Calculated properties

We ran DFT (r2SCAN) on the silicon interstitial (Si_i) in zinc-blende BN (charge state q = 0) and found that its nearest-neighbor Si–B distance is 1.94 angstrom and its spring constant for stretching between silicon and the closest boron atom is 11.4 eV/Å².